Ga4 Ir1 Rh3 Sr2 (No. 115) by DFT (r2SCAN) → Ir NQCC (absolute value) 502 MHz, highest zero-field quadrupole resonance frequency of the Ir nuclei 251 MHz
Ir1 Rh2 W1 (No. 63) by DFT (r2SCAN) → Ir NQCC (absolute value) 113 MHz, highest zero-field quadrupole resonance frequency of the Ir nuclei 57.7 MHz
Sr2CaN (Immm) by r2SCAN+rVV10 → Ca NQCC (absolute value) 9.06 MHz, highest zero-field quadrupole resonance frequency of the Ca nuclei 1.93 MHz, principal EFG component V<sub>zz</sub> at the N site -0.45 ×10²¹ V/m², quadrupole asymmetry parameter for nitrogen 0.89, N NQCC (absolute value) 0.224 MHz, highest zero-field quadrupole resonance frequency of the N nuclei 0.218 MHz
H3 Ir1 Sc1 (No. 63) by DFT (r2SCAN) → Ir NQCC (absolute value) 436 MHz, highest zero-field quadrupole resonance frequency of the Ir nuclei 218 MHz